Simulation summary

- Te4O11F2 [C2/c]: DFT-r2SCAN G-modulus 93 GPa, modulus of elasticity in tension 225 GPa
- Gd5Ge3C [P6_3/mcm, hexagonal]: DFT-r2SCAN mass per unit volume 8.06 g/cm3, decomposition energy (negative if stable) 36 meV per atom, cohesive energy 5.14 eV/atom, electronic density of states at the Fermi level N(EF) 0.63 per eV per atom
- KBaIr2Ge6 [Amm2]: DFT-r2SCAN net spin moment 0.0 μB/atom
- NaMg2GaS4 [I-42m, tetragonal]: DFT-r2SCAN E_form -1.4 eV/atom
- alpha-lanthanum sulfide: r²SCAN+D4 E_form -2.5 eV/atom [experimental value: formation enthalpy -1287 kJ/mol (orthorhombic)]
- lutetium oxyiodide (LuOI) [P4/nmm, tetragonal]: DFT-HSE06 calculated lowest direct bandgap 4.57 eV
- AlVMo2O6 [R3, rhombohedral]: r²SCAN+U (remark: the magnetic order is undecided) net spin moment 0.0 μB/atom
- RbIn5S8 [C2/m, monoclinic]: r²SCANh net spin moment 0.0 μB/atom
- Rb2HfS3 [C2/m, monoclinic]: r²SCAN+rVV10 volume per atom 33 Å³ per atom
- V4B3C2 [Cmcm, orthorhombic]: DFT-PBE volume per atom 9 Å³ per atom
- PuCuSn [Pnma]: DFT-r2SCAN volume per atom 22 Å³ per atom
- tetradymite-type Hf2PTe2: DFT-r2SCAN G-modulus 22 GPa, modulus of elasticity in tension 54 GPa